| formula | theory | remark | adatom–Ru bond length (shortest) at the lowest-barrier diffusion transition state [angstrom] | height h at the TS of the most favorable hop, above the top atom of the clean surface [angstrom] | net Bader charge at the saddle point of the lowest-energy hopping path [e] | absolute value of the Hirshfeld-projected spin moment on the adatom, easiest-hop TS [μ_B] |
|---|---|---|---|---|---|---|
| single Co atom adsorbed on the Ru(0001) surface at 1/4 ML C coverage | r2SCAN+rVV10 | the added element's arrangement is assumed | 2.41 | 0.97 | 0.41 | 2.16 |